PBEsol gives a V_Co^{×} center in RuIrCo (I4mm) (27-atom cell) (remark: doubtful) a M_tot per cell of 8.991 μ_B.
LDA gives Ca2ScAg3 (P4/mmm) a density of states within about 0.4 eV of the Fermi energy of 0.754 states/eV per atom.
r2SCAN gives Mg3Pd2In(1 1 0) surface (P4/mmm) (6.6 Å film) a surface energy γ of 1.01 J m-2.
r2SCAN gives Mg2Cd4S2Te3Se (C2) a calculated density of 5.842 g/cc, a mean distance to the closest neighbouring atom of 2.731 Å, an a-axis lattice constant of 7.032 Å, a unit cell dimension b of 12.44 Å, a cell parameter along the c axis of 7.044 Å and an interaxial angle β in the conventional cell of 109.1 °.